First-principles data

Crystal  Symmetry  Theory  Remark  K/μ  Speed of longitudinal sound waves [km/s]  Shear wave velocity [km/s]  Mean sound speed [km/s]  θ_Debye [K]  Minimum lattice thermal conductivity κ_min [W m⁻¹ K⁻¹]
EuCu2  Imma  r²SCAN  metallic, and in good metals electrons carry most of the heat  2.32  3.44  1.80  2.01  224  0.55